Computed values

compound	symmetry	case	method	D(E) averaged from about 0.2 eV below to about 0.2 eV above EF [states/eV per atom]	strain energy per atom [meV atom⁻¹]	mean in-plane normal stress in the tension-positive convention [GPa]
As2AuBa2Li	No. 187	(10-10) plane strained biaxially by +1%	DFT-r2SCAN	0.023	1.589	0.923